DFT results

r2SCAN+U predicts that KCoCrF6 [P-1] has an electron mass (along [01−1]) of 0.89 m_e.
r2SCAN predicts that Na4P3 [Cmcm] has a unscreened plasma energy of free electrons of 1.98 eV, a least unscreened plasma energy over polarisations of 0.40 eV, a lowest plasmon of 1.52 eV, an interband onset of 1.02 eV, a width of clear window above plasmon of 1.62 eV and a sunlight absorbed by an opaque piece of 73 %.
r2SCAN gives CaNi3Ge2 [P63/mmc] a bulk modulus of 105 GPa.
r2SCAN predicts that Mg2Ag4Zn3 [C2/m] has an electrons per atom (filled shells, Ag 4d) of 9.9, a band centre from the Fermi level (filled shells, Ag 4d) of -5.40 eV, an electrons per atom (filled shells, Zn 3d) of 10 and a band centre from the Fermi level (filled shells, Zn 3d) of -7.68 eV.
r2SCAN predicts that Sr3Ge2Si2 [C2/m] has a unscreened plasma energy of free electrons of 2.52 eV, a least unscreened plasma energy over polarisations of 1.58 eV, a lowest plasmon of 12.53 eV, a sunlight absorbed by an opaque piece of 56 %, a daylight through a 10 nm film of 35 % and a width of hyperbolic range of 0.00 eV.
r2SCAN+U predicts that Cs2Pu2F7 [Cmmm] has a states at the Fermi level of 0.63 per eV per atom.
r2SCAN+rVV10 predicts that KScP2S6 [Fdd2] (remark: elastically unstable) has a density of 2.06 g/cm³.
r2SCAN gives Hf4InC2S [P-6m2] a mean interband ε2 from 800 to 2500 nm of 32.
r2SCAN gives Nb3Ru4Ga [R-3m] a density of 10.3 g/cm³.
r2SCAN gives K2Ca(CO3)2 [R-3m] an electron density of states mass of 0.85 m_e, an effective density of conduction states at 300 K of 2e+19 per cm³, a distance to the next conduction band of 0.18 eV, a hole mass of 2.5 m_e, a hole density of states mass of 3.2 m_e and an effective density of valence states at 300 K of 1.5e+20 per cm³.
r2SCAN gives Sc5Rh4Al [P4/mmm] (remark: metallic, and in good metals electrons carry most of the heat) a bulk over shear modulus of 2.27, a longitudinal sound speed of 5.63 km/s, a transverse sound speed of 2.96 km/s, a mean sound speed of 3.31 km/s, a Debye temperature of 383 K and a minimum lattice thermal conductivity of 0.97 W/(m K).
r2SCAN+U+rVV10 gives Cu2PuCl8 [P-1] a band centre from the valence band top (filled shells, Cl 3p) of -1.99 eV.
r2SCAN gives KCu4(PO4)3 [P-1] an electron density of states mass of 18 m_e, an effective density of conduction states at 300 K of 1.9e+21 per cm³, a distance to the next conduction band of its spin of 0.04 eV, a distance to the conduction bottom of the other spin of 0.00 eV, a hole mass of 23 m_e and a hole density of states mass of 12 m_e.
r2SCAN predicts that MnZr2S4 [C2/m] has an elastic constant (C11) of 128 GPa, an elastic constant (C12) of 48.5 GPa, an elastic constant (C13) of 34.4 GPa, an elastic constant (C22) of 152 GPa, an elastic constant (C23) of 32.7 GPa and an elastic constant (C33) of 142 GPa.
HSE06 gives Ba3CaSb2 [Immm] a calculated band gap with spin-orbit coupling of 0.00 eV.
r2SCAN gives AgCu2GeSe4 [I-42m] an interband ε2 (3 eV) of 4.6 and an interband ε2 (5 eV) of 7.0.
r2SCAN predicts that EuPdSn [Pnma] has a mean Bader basin volume (Eu) of 20.5 Å³, a mean Bader basin volume (Pd) of 24.8 Å³ and a mean Bader basin volume (Sn) of 25.8 Å³.
r2SCAN predicts that GdRu2Ge2 [I4/mmm] has a mean Bader charge (Gd) of 1.67 e, a mean Bader charge (Ru) of -0.64 e and a mean Bader charge (Ge) of -0.19 e.
r2SCAN+rVV10 gives TlBiCdTe3 [P21/m] a formation energy of -0.37 eV per atom.
r2SCAN+rVV10 predicts that SrGa2Te4 [I4/m] has a mean Bader charge (Sr) of 1.56 e, a mean Bader charge (Ga) of 0.70 e and a mean Bader charge (Te) of -0.74 e.
r2SCAN+rVV10 predicts that NaAgPb2I6 [R3] has a mean Bader basin volume (Na) of 9.9 Å³, a mean Bader basin volume (Ag) of 21.1 Å³, a mean Bader basin volume (Pb) of 27.1 Å³ and a mean Bader basin volume (I) of 49.4 Å³.
r2SCAN+rVV10 gives InGa2Se4 [P-42m] a volume of 27.2 Å³ per atom.
r2SCAN gives ScAgAl [P-62m] a reflectance (450 nm) of 49 %, a reflectance (550 nm) of 57 %, a reflectance (633 nm) of 57 % and a reflectance (650 nm) of 57 %.
r2SCAN+rVV10 predicts that C28H28O2P2 [P-1] has an energy above hull of 129 meV/atom, a cohesive energy of 5.03 eV/atom and a density of 1.37 g/cm³.